{"compound": "rhombohedral intermetallic Sc4Au2CuGa", "space_group": "R-3m", "method": "PET-OMat-S (machine-learned potential)", "shear modulus (Hill average) [GPa]": 35.71, "Young's modulus (Hill average) [GPa]": 94.89, "elastic constant C11 [GPa]": 148.7, "elastic constant C12 [GPa]": 69.76, "elastic constant C13 [GPa]": 59.36, "elastic constant C33 [GPa]": 156.1}
{"compound": "tetragonal Hf2Pt2InSb (hafnium platinum indium antimonide)", "space_group": "I-42d", "method": "PET-OMat-S+D3(BJ) (machine-learned potential)", "shear modulus (Hill average) [GPa]": 67.92, "Young's modulus (Hill average) [GPa]": 176.8, "elastic constant C11 [GPa]": 227.4, "elastic constant C12 [GPa]": 111.0, "elastic constant C13 [GPa]": 109.3, "elastic constant C33 [GPa]": 222.6}